## the reaction cyclo[CCCH2CH2CCCH2CH2]* + O* → cyclo[CCCH2CH2CCCH2CH]* + OH* on Ir(100)
harmonic transition-state theory on rev-vdW-DF2 results
remark: this method missed its lab check on barriers
log10 of the forward rate coefficient in s⁻¹ per surface site at 200 °C, for unit coverages of the reactants: 3.6
log10 of the forward rate coefficient in s⁻¹ per surface site at 300 °C, for unit coverages of the reactants: 5.3
log10 of the forward rate coefficient in s⁻¹ per surface site at 400 °C, for unit coverages of the reactants: 6.4
log10 of the reverse rate constant in s⁻¹ at 300 °C, per site at unit coverages: 3.5

## reaction Zr(N(CH3)2)* + H* → Zr* + HN(CH3)2* on Al-terminated D023-ZrAl3(110)
harmonic transition-state theory on RPBE//rev-vdW-DF2 results
log10 of the forward rate coefficient in s⁻¹ per surface site at 200 °C, for unit coverages of the reactants: -14.9
log10 of the forward rate coefficient in s⁻¹ per surface site at 300 °C, for unit coverages of the reactants: -10.2
log10 of the forward rate coefficient in s⁻¹ per surface site at 400 °C, for unit coverages of the reactants: -6.9
log10 of the reverse rate constant in s⁻¹ at 300 °C, per site at unit coverages: -1.5